First-principles data

Within DFT-r2SCAN, L10 TiAl(111) under a thin melt-quenched TiN layer (layer areal density 43 atoms/nm², average of 2 samples, 111 Å² in-plane cell) (remark: a learned potential made the layer) is found to have a d(Al–N), mean over bonds between added atoms and substrate of 2.03 Å, a d(Al–Ti), mean over bonds between added atoms and substrate of 2.91 Å, a d(Ti–N), mean over bonds between added atoms and substrate of 2.10 Å and an average Ti-Ti bond length between deposited atoms and substrate atoms of 3.02 Å.

One N2 molecule in organosilicate glass (SiCOH) with one methyl group to each Si (modelled as Si22C22O33H66) (at one cell's bottleneck, centred 1.55 Å from the nearest atom of the undisturbed glass, closest contact N to H 2.46 Å, at the transition state) was studied in r2SCAN+rVV10 (remark: the glass is a bond-switching model; what the saddle joins is unconfirmed; the top is approximate, as no saddle converged), where its q_Bader(molecule) equals -0.02 e, its length of the intramolecular bond (r_intra) equals 1.112 Å, its maximum displacement magnitude among the glass matrix atoms equals 1.40 Å and its glass-network distortion energy ΔE_dist equals 0.29 eV.

Within rev-vdW-DF2, the band of the symmetric C-H stretch of CH2 bonded to C and Si (mixed with the symmetric C-H stretch of CH2 bonded to two C; one mode per cell) at the reacting site after the step O-H* + Si(nPr)Cl3 → O-Si(nPr)Cl2* + HCl on amorphous SiO2 with a surface OH density of 4.1 nm⁻² (cell area 1.5 nm²) (remark: not checked against measurements; one small patch, and a learned potential made the glass; the product may have lower forms) is found to have an out-of-plane IR intensity per cell of 0.2 km/mol.

Within DFT-r2SCAN, Sn on Ga's site next to interstitial F in InGaZnO4 (space group P2/m) (Ga and Zn ordered in rows, charge 0) (remark: such values missed their lab check) is found to have an initial-state EB(defective) − EB(pristine) for O 1s, averaged over 2 atoms 4.4 Å from the defect center of -0.23 eV and an initial-state chemical shift of the oxygen 1s binding energy for one atom 5.5 Å from the centre of the defect, referenced to the perfect lattice of -0.28 eV.

Within r2SCAN+SOC, CaHg3 (space group P63/mmc, hexagonal) (at the r2SCAN equilibrium geometry) is found to have a ρ₀λ product along a (constant mean free path approximation) of 15.4 ×10⁻¹⁶ Ω m², a ρ₀λ product along c (constant mean free path approximation) of 15.3 ×10⁻¹⁶ Ω m² and a ρλ (constant λ, from direction-averaged σ) of 15.3 ×10⁻¹⁶ Ω m².

Within DFT-PBEsol, the perovskite modification of SrZrO3 ((001) epilayer, biaxial strain -1%, SG P21/m, pseudocubic a ≤ b, single domain, T = 0 K, const. strain) (remark: not checked against measurements) is found to have a smallest principal component of the static permittivity tensor of 30.1, a median eigenvalue of the static permittivity tensor εs of 35.7 and a largest principal static dielectric constant of 40.6.

The reaction MoCl5 → MoCl4* + Cl* at a full inhibitor layer of acetic acid (bound by AcOH + OH* → C2H3O2* + H2O; 3.9 per nm²) on a-Ta2O5 (4.7 OH/nm²) (1.27 nm² supercell) was studied in rev-vdW-DF2//r2SCAN+rVV10 (remark: not checked against measurements; one patch of a glass that a learned potential made; the reference layer relaxed to a lower form; the slab has a lower form), where its ΔE_rxn (separated reactants → adsorbed products) equals -0.55 eV.

Within ωB97M-V//PBE0-D3(BJ), the gas-phase reaction P(tBu)3 → PH(tBu)2 + Me2C=CH2 (remark: not checked against measurements) is found to have a one-step enthalpic barrier at 298 K of 287.1 kJ mol⁻¹, a Δ‡G (one step, 298 K, 1 bar) of 282 kJ mol⁻¹, a Δ‡G (one step, 500 K, 1 bar) of 278 kJ mol⁻¹ and a Δ‡G (one step, 700 K, 1 bar) of 275 kJ mol⁻¹.